When Ti5NbN6 [C2/m] is calculated with GGA-PBE, the density of states within about 0.4 eV of the Fermi level is 0.413 states/eV per atom.
When PtNiGe2 [Pmn21] is calculated with WC, the density of states within about 0.4 eV of the Fermi level is 0.323 states/eV per atom.
We ran GFN1-xTB (tight binding) on trigonal MoNbS3Se [P3m1] (remark: doubtful: it relaxed to a cell whose proportions differ from the given one's by over 8%) and found that its density of states within about 0.4 eV of the Fermi level is 0.505 states/eV per atom.
When trigonal NbSi3C4 [P3m1] is calculated with LDA, the density of states within about 0.4 eV of the Fermi level is 0.257 states/eV per atom.
When a Mo substitutional on Mn in L10 GaMn (under +1.5% of biaxial strain in the (001) plane, 25% Mo) is calculated with PW91, the density of states within about 0.4 eV of the Fermi level is 0.556 states/eV per atom, the spin polarisation near the Fermi level is -13.17 %, the net spin moment of the cell is 8.767 μB and the largest spin moment on one atom is 2.812 μB.
We ran r²SCAN on tetragonal InAlNiCo [I4/mmm] and found that its density of states within about 0.4 eV of the Fermi level is 0.406 states/eV per atom, its spin polarisation near the Fermi level is -4.08 % and its largest spin moment on one atom is 0.973 μB.
We ran GGA-PBEsol on Cu6Ir3Pt [P-6m2] and found that its density of states within about 0.4 eV of the Fermi level is 0.869 states/eV per atom.
We ran AM05 on Mg substituting for Zn (next to 9 Al and 3 Zn) in Zn3Al5 [P2/m] (8.33% Mg) and found that its density of states within about 0.4 eV of the Fermi level is 0.326 states/eV per atom.
We ran GGA-PBEsol on Ga substituting for Ge (6-fold site) in CoNi3Ge2Si2 [Pm] (12.5% Ga) and found that its density of states within about 0.4 eV of the Fermi level is 0.309 states/eV per atom.
When 1T-platinum ditelluride is calculated with r2SCAN+SOC, the density of states within about 0.4 eV of the Fermi level is 0.350 states/eV per atom.
When a neutral vacancy on the Zr sublattice in monoclinic ordered Hf0.6Zr0.4N [C2/m] (30-atom cell) is calculated with r2SCAN+rVV10, the density of states within about 0.4 eV of the Fermi level is 0.252 states/eV per atom.
When hexagonal In2Ca [P63/mmc] (under -2.4% of biaxial strain in the (0001) plane) is calculated with r2SCAN+D3(BJ), the density of states within about 0.4 eV of the Fermi level is 0.144 states/eV per atom.
When a W substitutional on Mo in tetragonal NiMo [P4/mmm] (under +1.6% of biaxial strain in the (001) plane, 25% W) is calculated with r²SCAN, the density of states within about 0.4 eV of the Fermi level is 0.941 states/eV per atom.
We ran GGA-PBE on trigonal WNbCN [P3m1] and found that its density of states within about 0.4 eV of the Fermi level is 0.407 states/eV per atom.
We ran r²SCAN on a neutral H interstitial defect in orthorhombic TiGeSi [Fdd2] (36-atom cell) and found that its density of states within about 0.4 eV of the Fermi level is 0.315 states/eV per atom.
When monoclinic ordered Hf0.375Zr0.125Ti0.5Si [Pm] is calculated with r²SCAN, the density of states within about 0.4 eV of the Fermi level is 0.326 states/eV per atom.